DFT results

Br in bcc Mo at the Σ = 3 symmetric tilt boundary, GB plane (112), rotation axis [1-10], one impurity atom per 0.73 nm² / RPBE (remark: only its sign in r2SCAN was checked against measurements) / Rice-Wang ΔW_sep per solute, no solute migration to a better surface site after cleavage (< 0 embrittling): -4.83 eV